Within RPBE, Ni at the Σ11 (113)[1-10] symmetric tilt grain boundary in fcc Cu (1.18 solute atoms per nm²) (remark: the same calculation in r2SCAN missed its lab check; the solute's site lies off the boundary plane) is found to have a min. E_seg, E(most stable segregation site) − E(most stable site in bulk Cu) of 0.02 eV.